DFT results

## BaBi in P6₃/mmc
revPBE0 results
average volume per atom: 46.0 Å3/atom

## Sr6In2O in Fm-3m, +0.5% uniaxial strain along [111]
MACE-MPA-0 (machine-learned potential) results
average volume per atom: 34.1 Å3/atom

## TiNiZn₅ in P4/mmm, +0.8% biaxial strain in the (001) plane
r2SCAN results
average volume per atom: 14.6 Å3/atom

## ordered Sr₀.₅Ca₀.₅CuAl₃ in Amm2
r²SCAN+rVV10 results
average volume per atom: 19.4 Å3/atom